Computed values

| crystal | space group | system | theory | remark | result |
|---|---|---|---|---|---|
| Mg-doped polar orthorhombic ZrO2 (Pca2₁) with Mg on 3.12% of cation sites and charge-compensating vacancies on 1.56% of O sites | - | (001) film at 0% biaxial strain, one quasi-random Zr31MgO63 cell, lowest unconstrained path found for polarization reversal in 32 formula units | PBEsol | not checked against measurements; the path passes a structure below both polar states | ferroelectric switching energy barrier 27.7 meV per formula unit |
| c-boron nitride | - | Co_i defect | G0W0 from r2SCAN + r2SCAN relaxation energies | a lower state may be missing; less sure for a partly filled d or f shell; an unsure finite-size correction; the host's gap may be too narrow; not converged with the cell's size; not checked against measurements | trap level Et − Ev (3+/2+) 0.55 eV |
| molybdenum disilicide (MoSi2) | I4/mmm, no. 139 | C11b structure, in tension along [001], other stresses relaxed | r2SCAN | - | frequency of the softest non-translational phonon mode in a small supercell under 5% tensile strain (negative values denote imaginary modes) 4.73 THz; frequency of the softest non-translational phonon mode in a small supercell under 7.5% tensile strain (negative values denote imaginary modes) 3.17 THz |
| gas-phase dissociation SiMe3(iPr) → SiMe3 + iPr | - | - | B2GP-PLYP-D3(BJ)//ωB97X-D3(BJ) | not checked against measurements | D_0 3.54 eV |
| gaseous PHCl2 | - | name: dichlorophosphine | r2SCAN-D4//ωB97X-D3(BJ) | not checked against measurements | adiabatic ionisation energy 9.39 eV; EA_ad 1.50 eV; vertical detachment energy of the anion 3.68 eV |
| polar orthorhombic (Pca21) Hf0.5Zr0.5O2 with Ce on 6.25% of the cation sites | - | (001) film at +1% biaxial strain, one quasi-random Hf15Zr15Ce2O64 cell, lowest unconstrained path found for polarization reversal in 32 formula units | r2SCAN+rVV10 | - | transition-state cell volume normalised by the number of cation sites 34.80 Å3; calculated Eg (at the transition state) 2.21 eV |
| elementary step MoO2(NH)Cl* → MoO2Cl* + NH* on the Mo/N termination of β-Mo2N(001) | - | - | RPBE//rev-vdW-DF2 | the program warned about an electronic state | forward barrier Ea,fwd, referenced to the adsorbed reactant 1.02 eV |
| TiO2:Sc (rutile, 2 Sc_Ti + 1 V_O in 8 f.u.) | - | lowest arrangement found, (101) film clamped to the lattice of MoO2, space group P1 | r2SCAN+rVV10 | not checked against measurements | calculated Eg 2.75 eV |
| gas-phase DEA reaction MoBr(CO)4 + e⁻ → Mo(CO)4 + Br⁻ | - | - | B2GP-PLYP-D3(BJ)//ωB97X-D3(BJ) | not checked against measurements | thermochemical reaction threshold ΔE(0 K) -0.75 eV |
| 4H-silicon carbide | P6_3mc, no. 186 | F_C-F_i pair, 4H polytype, charge +1, spin 1/2, on the quasi-cubic site of C, about C1 symmetry, nucleus: Si with 1 F at 1.76 Å and 3 C at 1.83 to 1.85 Å, 3.51 Å from the atom with the most spin | DD-PBE0 on HSE06 geometries | probably depends on the cell's size; the isotropic part lacks core polarization | ²⁹Si a_iso -12.5 MHz; A_dip(²⁹Si) (A∥ = A_iso + 2A_dip) -7.87 MHz |
| zinc selenide (ZnSe) | F-43m, no. 216 | γ-line for a rigid shift of 1/2[1-10] on the (111) plane, in the shuffle set, under 2% compressive biaxial strain in the plane | LDA on r2SCAN geometries | not checked against measurements | unstable stacking fault energy γ_usf with in-plane relaxation also allowed 709 mJ/m² |
| Si–Se pair (neutral atoms, isolated) | - | lowest electronic state found | scalar-relativistic r2SCAN | - | energy of the next electron configuration found above the lowest at 0.7 Å separation 0.57 eV |